Calculated properties

- C2H12ClNNa2O8P2 [P21/m]: r2SCAN+rVV10 ⟨V_Bader⟩(Cl) 35.2 Å^3
- CH₆Cl₅Hg₂N₃ [C222₁, #20]: r2SCAN+rVV10 ⟨V_Bader⟩(Hg) 21.9 Å^3, ⟨V_Bader⟩(C) 4.3 Å^3, ⟨V_Bader⟩(N) 16.7 Å^3, ⟨V_Bader⟩(H) 3.2 Å^3, ⟨V_Bader⟩(Cl) 30.1 Å^3
- Zr₂CSb [R3̄m, #166]: r²SCAN ⟨V_Bader⟩(Zr) 14.0 Å^3, ⟨V_Bader⟩(C) 15.6 Å^3, ⟨V_Bader⟩(Sb) 29.6 Å^3
- Ba₂AgZn₃ [Fmmm, #69]: r²SCAN ⟨V_Bader⟩(Ba) 29.9 Å^3, ⟨V_Bader⟩(Ag) 31.2 Å^3, ⟨V_Bader⟩(Zn) 27.0 Å^3